DFT results

According to DFT (r2SCAN), an O atom (bonded to 1 In, 1 Ga and 2 Zn; 2.82 Å from the defect) at interstitial H (charge -1; as H on metal; nearest metals Zn at 1.7 Å, Zn at 1.7 Å, Zn at 2.5 Å, Zn at 2.7 Å and In at 3.0 Å) in amorphous In-Ga-Zn-O (In:Ga:Zn = 2:1:3) (remark: such values missed their lab check; a learned potential made the glass; usually not the lowest form at this charge; includes a lasting rearrangement of the glass) has a ¹⁷O quadrupole coupling constant (C_Q) of 1.84 MHz and an electric field gradient asymmetry parameter of 0.35.
According to HSE06 on r2SCAN geometries, an O atom (bonded to 1 Ga and 3 Zn; 2.82 Å from the defect) (the lower in coupling of 2 such) at an O vacancy (charge 0; the missing O was bonded to 4 Zn; nearest metals Zn at 1.5 Å, Zn at 1.6 Å, Zn at 1.9 Å, Zn at 2.2 Å and Zn at 3.1 Å) in amorphous Ga-Zn oxide (Ga:Zn = 1:2) (remark: such values missed their lab check; a learned potential made the glass) has a ¹⁷O quadrupole coupling constant (C_Q) of -3.43 MHz.